Simulation summary

When an O atom (bonded to 3 Ga; 3.52 Å from the defect) at interstitial H (charge -1; as a hydroxyl; nearest metals Ga at 2.4 Å, Ga at 2.5 Å, Zn at 2.5 Å, Zn at 2.7 Å and In at 2.9 Å) in amorphous InGaZnO4 of low density (5.53 g/cm³) is calculated with r2SCAN (remark: such values missed their lab check; a learned potential made the glass; metals trap two of the electrons, and in HSE06 such forms are almost never as stable as charge +1; includes a lasting rearrangement of the glass), the quadrupole coupling C_Q of ¹⁷O is 5.69 MHz and the field-gradient asymmetry η is 0.56.